Relaxed structures from a DFT study of these cases:
- an As dangling bond (backed by three Ga) with added F near the interface of HfO2 on GaAs(110)
- an As dangling bond (backed by three Ga) near the interface of HfO2 on GaAs(110)

They can include metastable forms and reference structures, such as a clean host or a free molecule. Learned potentials proposed many of the starting structures, and made any amorphous part.

A periodic cell (As48FGa48H4Hf39O78, net moment 1 μB), relaxed in r2SCAN:
218
Lattice="11.3358 0 0 0 12.0234 0 -0.0142 0.5917 27.5038" pbc="T T T"
Ga 8.209 2.279 0.112
As 1.236 0.112 0.313
As 6.896 4.383 0.289
Ga 2.812 2.055 0.433
As 1.3 4.044 0.42
Ga 8.711 10.395 0.513
Ga 8.496 6.179 0.629
As 7.34 8.34 0.628
Ga 2.654 10.162 0.586
As 1.283 8.09 0.726
Ga 2.602 6.028 0.801
Ga 5.836 0.215 2.155
As 9.821 2.198 2.191
Ga 11.326 0.215 2.407
As 4.277 2.14 2.409
Ga 5.655 4.18 2.411
As 4.308 10.256 2.378
Ga 11.315 4.099 2.458
As 4.298 6.207 2.494
Ga 5.683 8.23 2.457
As 9.955 6.15 2.555
As 9.904 10.276 2.622
Ga 11.222 8.237 2.696
As 7.068 0.239 4.277
Ga 8.515 2.18 4.287
As 1.426 0.246 4.418
As 1.465 4.169 4.417
As 7.065 4.158 4.43
As 7.088 8.136 4.428
Ga 2.838 10.251 4.4
Ga 2.935 2.173 4.465
Ga 8.476 6.137 4.487
Ga 2.867 6.194 4.504
As 1.456 8.213 4.541
Ga 8.375 10.217 4.653
As 9.918 2.198 6.343
Ga 0.021 4.189 6.4
As 4.176 10.227 6.437
F 7.086 10.248 6.364
Ga 5.78 12.086 6.37
Ga 0.047 0.207 6.459
As 4.306 2.141 6.48
Ga 5.652 4.174 6.451
As 4.299 6.236 6.493
As 9.928 6.206 6.469
Ga 0.044 8.2 6.539
Ga 5.734 8.3 6.464
As 10.008 10.221 6.503
As 7.116 0.242 8.423
Ga 8.524 2.223 8.378
As 1.458 4.209 8.388
As 1.409 0.222 8.514
Ga 2.869 2.185 8.461
As 7.084 4.215 8.451
Ga 2.888 6.196 8.494
Ga 8.512 6.204 8.478
As 1.445 8.19 8.541
As 7.097 8.206 8.512
Ga 2.812 10.225 8.462
Ga 8.513 10.219 8.458
As 9.986 2.234 10.355
Ga 0.08 4.217 10.383
Ga 5.679 12.224 10.378
As 4.235 2.187 10.497
Ga 5.641 4.193 10.453
As 4.259 6.225 10.54
As 9.934 6.19 10.47
Ga 5.659 8.239 10.482
As 4.209 10.241 10.472
As 9.983 10.184 10.506
Ga 0.046 8.163 10.556
Ga 0.02 12.216 10.563
As 7.285 12.203 12.235
Ga 8.504 2.293 12.271
As 1.527 4.192 12.35
Ga 8.391 6.229 12.379
As 7.035 4.212 12.451
As 7.03 8.253 12.488
Ga 8.589 10.135 12.513
Ga 2.752 10.222 12.498
Ga 2.914 2.15 12.6
As 1.46 8.134 12.585
Ga 2.979 6.157 12.673
As 1.374 12.25 12.653
Ga 5.676 12.111 13.954
As 10.024 2.349 14.22
Ga -0.008 4.51 14.168
As 9.676 6.255 14.426
Ga 11.185 8.208 14.435
As 4.157 10.243 14.423
Ga 5.7 4.174 14.539
Ga 5.655 8.262 14.54
As 4.349 2.082 14.578
Ga 11.135 12.238 14.642
As 9.801 10.207 14.695
As 4.309 6.199 14.77
H 8.979 2.399 15.315
O 1.173 5.077 15.434
O 6.489 11.696 15.612
H 6.586 8.501 15.77
O 7.028 4.144 15.963
O 0.407 8.036 16.331
O 0.083 0.738 16.525
Hf 4.371 11.948 16.634
Hf 8.331 5.637 16.749
Hf 1.561 6.273 16.844
O 8.662 7.913 17.223
O 9.066 3.841 17.321
Hf 10.242 9.086 17.344
O 6.53 6.319 17.439
Hf 7.237 11.636 17.399
O 3.082 1.211 17.478
O 5.854 1.218 17.48
O 2.735 10.771 17.49
Hf 6.925 2.889 17.629
O 3.233 7.51 17.639
O 8.529 1.334 17.696
Hf 10.391 2.353 17.657
O 2.885 4.94 17.727
O 5.375 10.533 17.791
O 8.982 10.68 17.826
O 5.091 3.804 17.854
O 0.22 5.546 18.049
Hf 4.637 5.963 18.02
Hf 1.296 12.209 18.071
O 1.082 2.487 18.213
Hf 3.211 3.041 18.394
Hf 3.705 9.314 18.49
O 0.071 10.439 18.686
O 8.713 5.974 18.757
Hf 7.419 7.594 18.94
O 10.81 0.955 19.143
O 10.632 7.957 19.063
O 5.277 7.782 19.239
O 7.25 11.817 19.503
Hf 9.326 11.715 19.619
O 7.158 3.242 19.666
O 10.419 3.482 19.686
Hf 10.546 5.95 19.653
O 2.154 9.086 19.872
O 7.697 9.301 19.891
O 1.932 0.691 19.995
O 4.346 2.158 20.047
O 4.921 5.248 19.986
O 2.256 3.765 20.064
O 4.202 10.387 20.23
Hf 0.721 2.428 20.449
Hf 0.165 9.171 20.384
Hf 6.278 10.499 20.659
O 7.25 6.844 20.837
Hf 8.778 3.412 20.942
O 8.931 1.27 20.985
Hf 5.53 3.468 20.978
O 0.671 6.405 21.046
O 10.134 10.62 21.099
O 9.409 5.303 21.24
Hf 3.491 0.604 21.252
Hf 5.259 6.809 21.275
O 3.288 7.082 21.456
Hf 2.264 5.182 21.566
O 5.424 12.12 21.628
O 10.044 8.054 21.693
Hf 3.124 9.179 21.753
O 5.292 8.841 21.887
O 0.162 1.296 22.096
O 0.886 3.715 22.121
O 7.218 4.353 22.127
O 1.139 8.934 22.244
O 4.109 4.299 22.251
O 7.533 10.868 22.35
O 2.891 1.886 22.589
Hf 8.178 6.278 22.591
O 3.052 11.075 22.581
O 5.93 2.33 22.717
Hf 9.195 9.589 22.753
Hf 9.666 0.906 22.878
O 9.324 3.006 22.865
Hf 0.2 7.263 23.076
O 5.872 6.516 23.192
O 1.779 5.906 23.388
O 7.741 8.28 23.353
Hf 6.257 12.285 23.421
O 9.992 6.066 23.627
Hf 0.938 2.435 23.758
O 10.028 11.154 23.812
Hf 5.799 8.661 23.925
O 3.531 8.827 23.946
Hf 4.222 3.056 23.969
Hf 7.599 3.197 24.019
O 7.911 1.151 24.057
O 10.255 8.613 24.193
O 5.534 10.614 24.314
O 4.586 0.971 24.499
O 7.811 5.34 24.493
O 10.708 1.462 24.626
Hf 3.406 11.401 24.571
O 1.718 12.464 24.679
O 2.423 3.23 24.843
O 4.007 5.056 24.795
O 0.18 4.233 24.894
O 5.919 3.542 25.025
Hf 5.818 5.694 25.211
O 0.882 7.289 25.175
Hf 2.032 5.268 25.295
O 0.963 9.891 25.331
Hf 9.818 5.101 25.389
Hf 11.303 11.684 25.412
O 5.67 7.632 25.574
Hf 2.552 8.552 25.676
O 8.816 3.385 25.79
Hf 10.732 8.591 26.099
O 3.418 10.327 26.322
O 3.107 6.781 26.431
O 9.739 6.8 26.573
O 10.017 10.445 26.613
H 3.865 2.617 26.792
H 6.459 8.911 26.912
As 7.043 0.713 27.472

A periodic cell (As48FGa48H4Hf39O78, charge +1), relaxed in r2SCAN:
218
Lattice="11.3358 0 0 0 12.0234 0 -0.0142 0.5917 27.5038" pbc="T T T"
Ga 8.206 2.272 0.091
As 1.253 0.111 0.305
As 6.899 4.371 0.283
Ga 2.834 2.049 0.438
As 1.331 4.038 0.436
Ga 8.697 10.375 0.475
Ga 8.505 6.159 0.624
As 7.344 8.318 0.646
Ga 2.654 10.152 0.566
As 1.292 8.08 0.717
Ga 2.626 6.03 0.793
Ga 5.846 0.182 2.167
As 9.819 2.179 2.191
Ga 0.024 0.238 2.4
As 4.309 2.118 2.422
Ga 5.668 4.174 2.403
As 4.311 10.243 2.36
Ga 11.318 4.084 2.454
As 4.329 6.204 2.489
Ga 5.698 8.24 2.482
As 9.959 6.136 2.557
As 9.97 10.255 2.553
Ga 11.253 8.198 2.684
As 7.106 0.167 4.312
Ga 8.523 2.173 4.29
As 1.432 0.22 4.436
Ga 2.926 2.164 4.442
As 1.476 4.159 4.413
As 7.085 4.154 4.415
Ga 2.862 10.239 4.379
Ga 2.875 6.186 4.467
Ga 8.488 6.153 4.496
As 1.486 8.197 4.525
As 7.11 8.187 4.476
Ga 8.499 10.2 4.488
Ga 5.624 0.147 6.229
As 9.925 2.191 6.332
Ga 0.037 4.184 6.394
Ga 5.694 4.213 6.43
Ga 5.691 8.212 6.446
As 4.235 10.189 6.417
As 10.002 10.175 6.442
Ga 0.033 0.202 6.472
As 4.284 2.201 6.508
As 4.279 6.203 6.479
As 9.944 6.19 6.463
Ga 0.073 8.164 6.501
As 6.747 0.687 8.331
Ga 8.522 2.413 8.329
As 1.452 4.208 8.386
As 1.421 0.188 8.496
Ga 2.826 2.192 8.494
As 7.058 4.324 8.46
Ga 2.887 6.196 8.502
Ga 8.537 6.248 8.472
As 1.466 8.176 8.515
As 7.076 8.226 8.48
Ga 2.835 10.215 8.45
Ga 8.91 9.776 8.552
F 8.123 11.515 8.877
As 9.953 2.187 10.316
Ga 5.527 0.267 10.436
Ga 0.06 4.179 10.375
As 4.154 2.259 10.544
Ga 5.621 4.234 10.476
As 9.95 6.168 10.468
As 4.252 6.251 10.544
Ga 5.652 8.272 10.494
As 4.182 10.241 10.477
Ga 0.033 12.2 10.54
Ga 0.17 8.056 10.602
As 10.145 10.06 10.611
Ga 8.491 2.282 12.246
As 7.281 12.182 12.155
As 1.493 4.198 12.358
As 7.035 4.199 12.447
Ga 8.394 6.215 12.369
As 7.031 8.229 12.473
Ga 8.575 10.109 12.498
Ga 2.733 10.233 12.524
As 1.509 8.105 12.639
Ga 2.859 2.17 12.655
Ga 2.992 6.136 12.699
As 1.345 12.25 12.658
Ga 5.7 12.105 13.926
As 9.995 2.351 14.203
Ga 11.297 4.522 14.173
As 9.655 6.265 14.425
Ga 11.172 8.209 14.436
As 4.175 10.245 14.414
Ga 5.707 4.164 14.543
Ga 5.651 8.253 14.529
As 4.367 2.063 14.568
Ga 11.095 12.241 14.648
As 9.774 10.202 14.682
As 4.323 6.179 14.777
H 8.925 2.414 15.271
O 1.163 5.081 15.423
O 6.521 11.71 15.579
H 6.61 8.491 15.735
O 7.03 4.132 15.96
O 0.396 8.036 16.322
O 0.071 0.737 16.517
Hf 4.366 11.953 16.624
Hf 8.326 5.634 16.751
Hf 1.554 6.268 16.842
O 8.657 7.906 17.222
O 9.064 3.837 17.316
Hf 10.236 9.079 17.346
O 6.525 6.312 17.434
Hf 7.235 11.627 17.38
O 3.074 1.212 17.465
O 5.85 1.208 17.468
O 2.733 10.772 17.479
Hf 6.922 2.88 17.626
O 3.23 7.506 17.627
O 8.526 1.329 17.694
Hf 10.385 2.352 17.663
O 2.879 4.935 17.719
O 5.087 3.797 17.848
O 5.375 10.526 17.759
O 8.98 10.675 17.815
O 0.211 5.541 18.042
Hf 4.632 5.957 18.015
Hf 1.291 12.207 18.064
O 1.077 2.48 18.209
Hf 3.206 3.037 18.389
Hf 3.704 9.313 18.476
O 0.069 10.435 18.678
O 8.709 5.969 18.757
Hf 7.414 7.59 18.939
O 10.806 0.948 19.142
O 10.633 7.953 19.059
O 5.273 7.776 19.234
O 7.244 11.809 19.49
Hf 9.318 11.71 19.61
O 7.155 3.236 19.661
O 10.417 3.476 19.683
Hf 10.542 5.946 19.651
O 2.154 9.084 19.863
O 7.7 9.295 19.889
O 1.93 0.685 19.988
O 4.342 2.152 20.041
O 4.914 5.241 19.982
O 2.25 3.759 20.059
O 4.206 10.384 20.215
Hf 0.718 2.42 20.447
Hf 0.165 9.171 20.378
Hf 6.278 10.495 20.653
O 7.245 6.837 20.834
Hf 8.774 3.405 20.936
O 8.925 1.264 20.981
Hf 5.527 3.463 20.97
O 0.669 6.395 21.044
O 10.131 10.616 21.092
Hf 3.491 0.597 21.244
O 9.406 5.296 21.236
Hf 5.254 6.804 21.268
O 3.284 7.076 21.451
Hf 2.264 5.173 21.562
O 5.424 12.117 21.621
O 10.045 8.048 21.685
Hf 3.125 9.173 21.74
O 5.29 8.836 21.88
O 0.161 1.287 22.095
O 0.888 3.705 22.122
O 7.214 4.347 22.121
O 4.106 4.289 22.247
O 1.14 8.929 22.237
O 7.534 10.864 22.346
O 2.891 1.875 22.588
Hf 8.177 6.271 22.584
O 3.056 11.067 22.574
O 5.931 2.324 22.714
Hf 9.194 9.583 22.742
Hf 9.662 0.902 22.872
O 9.32 3 22.862
Hf 0.201 7.255 23.064
O 5.867 6.511 23.188
O 7.741 8.274 23.343
O 1.777 5.898 23.385
Hf 6.258 12.279 23.414
O 9.992 6.059 23.621
Hf 0.941 2.424 23.755
O 10.031 11.147 23.806
Hf 5.802 8.658 23.917
O 3.534 8.818 23.938
Hf 4.221 3.049 23.964
Hf 7.589 3.19 24.007
O 7.909 1.145 24.058
O 10.252 8.605 24.186
O 5.535 10.609 24.31
O 4.588 0.965 24.498
O 7.809 5.331 24.486
O 10.708 1.455 24.623
Hf 3.411 11.395 24.561
O 1.716 12.451 24.675
O 2.425 3.218 24.848
O 4.002 5.051 24.786
O 0.181 4.227 24.901
O 5.916 3.539 25.024
Hf 5.813 5.692 25.196
O 0.882 7.28 25.173
Hf 2.031 5.257 25.288
O 0.96 9.878 25.333
Hf 9.813 5.093 25.377
Hf 11.3 11.676 25.398
O 5.683 7.631 25.571
Hf 2.555 8.541 25.658
O 8.813 3.376 25.788
Hf 10.734 8.578 26.085
O 3.417 10.316 26.314
O 3.113 6.774 26.426
O 9.741 6.785 26.573
O 10.011 10.435 26.609
H 3.894 2.621 26.808
H 6.429 8.872 26.954
As 7.04 0.703 27.483

A periodic cell (As48FGa48H4Hf39O78, charge -1), relaxed in r2SCAN:
218
Lattice="11.3358 0 0 0 12.0234 0 -0.0142 0.5917 27.5038" pbc="T T T"
Ga 8.225 2.266 0.11
As 1.255 0.102 0.296
As 6.906 4.368 0.28
Ga 2.843 2.044 0.425
As 1.327 4.037 0.422
Ga 8.699 10.375 0.482
Ga 8.505 6.163 0.628
As 7.343 8.32 0.646
Ga 2.667 10.151 0.576
As 1.297 8.075 0.708
Ga 2.634 6.023 0.796
Ga 5.86 0.18 2.191
As 9.822 2.17 2.191
Ga 0.025 0.219 2.402
As 4.304 2.107 2.403
Ga 5.674 4.157 2.417
As 4.32 10.235 2.366
Ga 11.314 4.081 2.458
As 4.335 6.191 2.491
Ga 5.706 8.231 2.504
As 9.969 10.239 2.547
As 9.951 6.131 2.559
Ga 11.263 8.187 2.697
As 7.083 0.153 4.341
Ga 8.521 2.142 4.309
As 1.442 0.199 4.415
Ga 2.931 2.147 4.446
As 1.472 4.139 4.401
As 7.076 4.129 4.434
Ga 2.883 10.229 4.407
Ga 8.472 6.136 4.511
Ga 2.882 6.158 4.486
As 1.502 8.18 4.53
As 7.107 8.182 4.497
Ga 8.506 10.207 4.502
As 9.938 2.167 6.335
Ga 0.032 0.177 6.449
Ga 5.73 0.155 6.407
Ga 0.031 4.162 6.393
As 10.009 10.148 6.442
As 4.262 10.197 6.432
As 4.251 2.131 6.476
Ga 5.681 4.119 6.482
As 4.29 6.154 6.492
As 9.941 6.163 6.464
Ga 0.057 8.149 6.503
Ga 5.672 8.186 6.485
Ga 8.494 2.104 8.346
As 7.264 11.999 8.32
As 1.445 4.188 8.388
Ga 2.83 10.211 8.449
As 1.407 0.184 8.493
Ga 2.855 2.176 8.537
As 7.096 4.14 8.484
Ga 8.494 6.136 8.461
Ga 2.864 6.184 8.506
As 1.45 8.176 8.509
As 7.107 8.158 8.471
Ga 8.649 10.061 8.464
F 5.647 1.865 8.741
Ga 5.664 0.362 10.171
As 9.965 2.198 10.335
Ga 0.043 4.196 10.371
Ga 5.624 8.285 10.439
As 4.224 10.305 10.439
Ga 5.567 4.151 10.465
As 4.259 6.235 10.534
As 9.923 6.177 10.456
Ga 0.068 8.13 10.544
As 10.018 10.137 10.52
Ga 0.012 12.209 10.545
As 4.069 2.207 10.68
As 7.232 12.225 12.15
Ga 8.487 2.283 12.257
Ga 8.358 6.233 12.348
As 1.446 4.223 12.38
As 7.017 4.205 12.442
As 7.003 8.256 12.443
Ga 8.531 10.164 12.468
Ga 2.753 10.251 12.464
As 1.465 8.146 12.582
Ga 2.782 2.186 12.719
Ga 2.956 6.163 12.657
As 1.321 12.236 12.675
Ga 5.66 12.14 13.91
As 9.986 2.351 14.234
Ga 11.246 4.544 14.177
As 9.616 6.297 14.423
Ga 11.162 8.228 14.41
As 4.148 10.259 14.405
Ga 5.685 4.179 14.525
Ga 5.639 8.273 14.504
As 4.327 2.086 14.621
Ga 11.081 12.221 14.632
As 9.741 10.198 14.687
As 4.29 6.202 14.766
H 8.897 2.384 15.285
O 1.111 5.06 15.452
O 6.492 11.728 15.58
H 6.588 8.497 15.726
O 7.017 4.145 15.966
O 0.397 8.035 16.316
O 0.072 0.723 16.521
Hf 4.367 11.961 16.604
Hf 8.319 5.63 16.734
Hf 1.558 6.276 16.821
O 8.652 7.925 17.226
O 9.069 3.84 17.309
Hf 10.234 9.09 17.32
O 6.526 6.325 17.435
Hf 7.227 11.628 17.368
O 3.08 1.203 17.489
O 5.856 1.211 17.481
O 2.729 10.77 17.473
Hf 10.389 2.345 17.626
Hf 6.925 2.884 17.62
O 3.234 7.514 17.634
O 8.531 1.329 17.694
O 2.888 4.937 17.702
O 5.378 10.528 17.758
O 8.976 10.681 17.818
O 5.094 3.802 17.862
Hf 4.632 5.967 18.003
O 0.249 5.562 18.07
Hf 1.293 12.206 18.059
O 1.078 2.487 18.199
Hf 3.21 3.043 18.376
Hf 3.708 9.323 18.467
O 8.715 5.974 18.745
O 0.068 10.443 18.672
Hf 7.421 7.594 18.928
O 10.808 0.961 19.134
O 10.629 7.965 19.054
O 5.278 7.785 19.234
O 7.244 11.812 19.486
Hf 10.543 5.961 19.646
Hf 9.318 11.722 19.596
O 7.158 3.243 19.659
O 10.418 3.487 19.679
O 2.153 9.093 19.859
O 7.698 9.295 19.895
O 1.925 0.687 19.99
O 4.344 2.156 20.043
O 2.257 3.763 20.049
O 4.91 5.25 19.982
O 4.205 10.39 20.211
Hf 0.717 2.429 20.428
Hf 0.162 9.18 20.367
Hf 6.28 10.5 20.645
O 7.25 6.837 20.828
Hf 8.78 3.411 20.928
O 8.923 1.271 20.974
Hf 5.528 3.47 20.964
O 0.67 6.401 21.047
O 10.128 10.626 21.084
Hf 3.49 0.603 21.237
O 9.407 5.303 21.235
Hf 5.259 6.815 21.258
O 3.286 7.082 21.448
Hf 2.267 5.178 21.554
O 5.422 12.117 21.62
O 10.045 8.054 21.679
Hf 3.123 9.178 21.734
O 5.289 8.844 21.876
O 0.159 1.295 22.08
O 0.89 3.711 22.109
O 7.218 4.349 22.12
O 4.105 4.289 22.245
O 1.139 8.934 22.23
O 7.536 10.871 22.34
O 2.89 1.878 22.582
Hf 8.176 6.274 22.581
O 3.054 11.07 22.567
O 5.93 2.326 22.706
Hf 9.195 9.587 22.736
Hf 9.665 0.901 22.86
O 9.326 3.002 22.853
Hf 0.203 7.259 23.061
O 5.869 6.515 23.18
O 7.741 8.28 23.339
O 1.782 5.899 23.378
Hf 6.258 12.282 23.409
O 9.992 6.066 23.619
Hf 0.939 2.43 23.741
O 10.032 11.15 23.797
Hf 5.798 8.656 23.914
O 3.534 8.825 23.936
O 7.913 1.148 24.046
Hf 4.224 3.049 23.961
Hf 7.601 3.192 24.007
O 10.256 8.61 24.179
O 5.538 10.609 24.303
O 4.587 0.963 24.49
O 7.811 5.337 24.483
O 10.711 1.456 24.611
Hf 3.409 11.391 24.557
O 1.719 12.455 24.661
O 2.422 3.225 24.829
O 4.01 5.046 24.788
O 0.18 4.231 24.886
O 5.923 3.536 25.015
Hf 5.82 5.688 25.204
O 0.886 7.284 25.162
Hf 2.034 5.259 25.288
O 0.967 9.886 25.319
Hf 9.816 5.096 25.378
Hf 11.307 11.679 25.398
O 5.683 7.627 25.565
Hf 2.555 8.544 25.666
O 8.819 3.377 25.775
Hf 10.736 8.582 26.085
O 3.425 10.318 26.307
O 3.118 6.773 26.415
O 9.745 6.793 26.563
O 10.017 10.436 26.594
H 3.875 2.615 26.765
H 6.425 8.887 26.957
As 7.045 0.703 27.483

A periodic cell (As48FGa48H4Hf39O78, net moment 1 μB), relaxed in r2SCAN:
218
Lattice="11.3358 0 0 0 12.0234 0 -0.0142 0.5917 27.5038" pbc="T T T"
Ga 8.238 2.274 0.101
As 1.276 0.114 0.296
As 6.924 4.377 0.281
Ga 2.859 2.056 0.428
As 1.351 4.048 0.427
Ga 8.72 10.386 0.48
Ga 8.525 6.171 0.628
As 7.368 8.329 0.646
Ga 2.681 10.159 0.572
As 1.315 8.085 0.711
Ga 2.654 6.035 0.795
Ga 5.879 0.193 2.162
As 9.85 2.185 2.184
Ga 0.054 0.238 2.401
As 4.327 2.122 2.405
Ga 5.689 4.176 2.408
As 4.339 10.25 2.36
Ga 0.004 4.096 2.454
As 4.359 6.216 2.487
Ga 5.73 8.252 2.496
As 9.995 10.259 2.548
As 9.977 6.146 2.558
Ga 11.282 8.205 2.692
As 7.1 0.176 4.305
Ga 8.541 2.157 4.284
As 1.474 0.218 4.423
Ga 2.961 2.171 4.446
As 1.513 4.172 4.392
As 7.108 4.151 4.415
Ga 2.909 10.241 4.403
Ga 2.909 6.196 4.473
Ga 8.496 6.16 4.498
As 1.509 8.206 4.537
As 7.134 8.204 4.491
Ga 8.522 10.235 4.489
As 10.008 2.217 6.286
Ga 5.738 0.176 6.376
Ga 0.081 4.215 6.376
Ga 5.707 4.171 6.436
As 4.288 10.21 6.429
Ga 0.064 0.195 6.452
As 4.311 2.174 6.475
As 4.311 6.188 6.488
As 9.945 6.187 6.467
Ga 0.06 8.171 6.51
Ga 5.696 8.214 6.467
As 10.006 10.185 6.452
As 7.506 0.173 8.075
Ga 8.648 2.277 8.328
As 1.478 4.191 8.381
As 1.441 0.182 8.497
Ga 2.878 2.167 8.483
As 7.1 4.177 8.458
Ga 2.881 6.193 8.492
Ga 8.508 6.197 8.47
As 1.464 8.183 8.505
As 7.093 8.22 8.49
Ga 8.656 10.115 8.505
Ga 2.871 10.215 8.464
F 4.977 12.146 8.692
As 10.02 2.22 10.346
Ga 0.091 4.216 10.374
Ga 5.637 4.184 10.467
As 4.257 6.2 10.534
As 9.941 6.175 10.456
Ga 0.084 8.128 10.537
Ga 5.643 8.221 10.491
As 10.044 10.149 10.532
Ga 0.051 12.212 10.546
Ga 5.263 12.17 10.542
As 4.119 2.271 10.599
As 4.053 10.079 10.604
As 7.23 12.167 12.057
Ga 8.473 2.26 12.209
As 1.469 4.204 12.389
As 7.035 4.189 12.447
Ga 8.389 6.206 12.356
As 7.029 8.218 12.472
Ga 8.554 10.121 12.475
As 1.409 8.071 12.626
Ga 2.647 10.16 12.617
Ga 2.829 2.181 12.686
Ga 2.97 6.138 12.679
As 1.34 12.234 12.684
Ga 5.7 12.097 13.902
As 9.948 2.323 14.201
Ga 11.253 4.501 14.185
As 9.616 6.246 14.435
Ga 11.122 8.182 14.438
As 4.18 10.234 14.434
Ga 5.696 4.161 14.536
Ga 5.655 8.239 14.529
As 4.37 2.052 14.576
Ga 11.079 12.23 14.643
As 9.747 10.195 14.682
As 4.301 6.179 14.772
H 8.871 2.383 15.262
O 1.114 5.032 15.457
O 6.537 11.713 15.556
H 6.61 8.47 15.741
O 7.019 4.129 15.966
O 0.386 8.017 16.32
O 0.07 0.733 16.519
Hf 4.367 11.953 16.617
Hf 8.317 5.622 16.75
Hf 1.553 6.255 16.83
O 8.655 7.911 17.226
O 9.064 3.829 17.313
Hf 10.237 9.079 17.337
O 6.523 6.312 17.438
Hf 7.237 11.617 17.363
O 3.075 1.209 17.465
O 5.858 1.199 17.46
O 2.738 10.771 17.48
Hf 6.925 2.872 17.625
O 3.232 7.503 17.63
O 8.531 1.322 17.699
Hf 10.389 2.344 17.654
O 2.886 4.928 17.709
O 5.385 10.522 17.747
O 8.984 10.674 17.819
O 5.092 3.791 17.856
Hf 4.632 5.957 18.014
O 0.238 5.549 18.071
Hf 1.292 12.203 18.062
O 1.079 2.48 18.208
Hf 3.21 3.034 18.386
Hf 3.712 9.311 18.469
O 0.083 10.432 18.666
O 8.714 5.967 18.755
Hf 7.418 7.59 18.936
O 10.81 0.947 19.141
O 10.63 7.96 19.059
O 5.277 7.778 19.233
O 7.24 11.808 19.481
Hf 9.311 11.718 19.606
O 7.159 3.236 19.66
O 10.419 3.475 19.681
Hf 10.545 5.959 19.656
O 2.162 9.085 19.859
O 7.703 9.294 19.889
O 1.935 0.685 19.986
O 4.35 2.151 20.04
O 4.918 5.244 19.982
O 2.26 3.758 20.056
O 4.215 10.383 20.209
Hf 0.722 2.423 20.44
Hf 0.172 9.178 20.371
Hf 6.284 10.496 20.651
O 7.252 6.837 20.833
Hf 8.78 3.409 20.934
O 8.924 1.267 20.98
Hf 5.532 3.464 20.969
O 0.677 6.4 21.047
O 10.136 10.621 21.083
Hf 3.496 0.601 21.241
O 9.413 5.299 21.239
Hf 5.262 6.804 21.27
O 3.291 7.079 21.449
Hf 2.27 5.175 21.559
O 5.428 12.116 21.62
O 10.054 8.052 21.682
Hf 3.133 9.175 21.736
O 5.298 8.837 21.877
O 0.167 1.291 22.088
O 0.892 3.709 22.115
O 7.221 4.35 22.121
O 4.114 4.294 22.246
O 1.147 8.935 22.231
O 7.545 10.87 22.341
O 2.899 1.881 22.582
Hf 8.183 6.276 22.586
O 3.062 11.068 22.568
O 5.937 2.326 22.709
Hf 9.205 9.587 22.74
Hf 9.671 0.903 22.868
O 9.331 3.003 22.856
Hf 0.212 7.261 23.064
O 5.877 6.515 23.188
O 7.75 8.28 23.34
O 1.788 5.899 23.381
Hf 6.266 12.283 23.411
O 10.002 6.067 23.62
Hf 0.947 2.431 23.749
O 10.042 11.151 23.8
Hf 5.809 8.658 23.917
O 3.545 8.821 23.934
Hf 4.232 3.052 23.965
Hf 7.606 3.194 24.011
O 7.919 1.149 24.051
O 10.266 8.612 24.183
O 5.544 10.612 24.302
O 4.595 0.967 24.493
O 7.819 5.338 24.485
O 10.717 1.458 24.618
Hf 3.417 11.396 24.558
O 1.728 12.461 24.663
O 2.432 3.226 24.836
O 4.017 5.05 24.788
O 0.19 4.234 24.895
O 5.93 3.54 25.02
Hf 5.827 5.693 25.206
O 0.899 7.288 25.166
Hf 2.044 5.263 25.29
O 0.98 9.889 25.321
Hf 9.826 5.101 25.378
Hf 11.316 11.682 25.398
O 5.697 7.633 25.57
Hf 2.57 8.547 25.664
O 8.829 3.381 25.777
Hf 10.752 8.586 26.086
O 3.438 10.322 26.307
O 3.133 6.778 26.417
O 9.76 6.796 26.567
O 10.034 10.441 26.601
H 3.902 2.63 26.778
H 6.449 8.893 26.957
As 7.066 0.71 27.466
